First-principles data

Task: estimate the PET-MAD-S 1.6 (machine-learned potential) result for a neutral Al vacancy in GaAl2As3 (Imm2) (30-atom cell, from the pure elements).
Answer: energy of formation 4.42 eV

Task: estimate the SevenNet-0 (machine-learned potential) result for Cd8SeS3Te4 (P3m1).
Answer: B$_{0}$ 38 GPa